Calculated properties

According to r2SCAN, CdZn4Se5 [I-4m2, tetragonal] has a volume of 23.9 Å³ per atom.
According to r2SCAN, Pt3Te2 [R32, rhombohedral] ((11-20) plane strained biaxially by +0.75%) has a volume of 21.4 Å³ per atom.
At the HISS level, BaMgO2 [P4/mmm, tetragonal] shows a volume of 16.4 Å³ per atom.
According to MACE-MPA-0 (machine-learned potential), Ge2Sn2SeTe3 [C2/m, monoclinic] has a volume of 28.6 Å³ per atom.
According to rev-vdW-DF2, Ga3AlTeSe3 [P3m1] (at 2 GPa) has a volume of 24.9 Å³ per atom.
According to PBEsol, CeBiTe [P4/nmm, tetragonal] has a volume of 29.7 Å³ per atom.
At the PBEsol level, CsClF6 [R-3m] shows a volume of 18.1 Å³ per atom.
At the Tersoff (force field) level, GeSi13 [Cm, monoclinic] (P = 1 GPa) shows a volume of 20.0 Å³ per atom.
At the PBEsol level, Hf3Ta4N7 [C2/m, monoclinic] shows a volume of 10.9 Å³ per atom.
At the r2SCAN level, Mo4RuPt2Ni [Amm2, orthorhombic] shows a volume of 14.6 Å³ per atom.
According to PBEsol, TiMo4 [C2/m] has a volume of 15.3 Å³ per atom.
At the HSE06 level, orthorhombic Ti3Sn (P = 12 GPa) shows a volume of 16.3 Å³ per atom.